First-principles data

WSiGe (space group Amm2) was studied in PET-OMAD-S (machine-learned potential) (remark: doubtful: the cell and its end members may not have kept one structure), where its enthalpy of mixing ΔH$_{mix}$ from the Cmcm end members WSi$_2$ and WGe$_2$ equals 27.68 meV atom⁻¹. ordered WSi$_{0.5}$Ge$_{1.5}$ (space group Amm2) was studied in PBEsol (remark: doubtful: the cell and its end members may not have kept one structure), where its enthalpy of mixing ΔH$_{mix}$ from the Cmcm end members WSi$_2$ and WGe$_2$ equals 24.28 meV atom⁻¹.